{"compound": "cobalt", "space_group": "P6_3/mmc, no. 194", "system": "hydrogen atoms inserted at random interstitial positions, 3.1 per 100 host sites, ferromagnetic initial configuration", "method": "PBEsol", "mean size of an atom's magnetic moment [μB]": 1.51, "largest size of an atom's magnetic moment [μB]": 1.62}
{"compound": "orthorhombic Hf0.5Zr0.5O2 thin film between (111)-oriented TiN electrodes, with 5.6 additional oxygen atoms per square nanometer", "system": "Ti atom (bonded to 3 N at 2.08 to 2.23 Å, 1 C at 2.09 Å and 2 O at 2.18 to 2.19 Å; bonded to the added C; in the electrode's outer plane that the polarization points away from) at C on O's site (1.4 Å outside the electrode's outer plane that the polarization points away from) in a stack", "method": "r2SCAN", "remark": "one small model of the interface; the oxide has a head-to-head domain wall", "Bader charge of Ti (ground state) [e]": 1.81}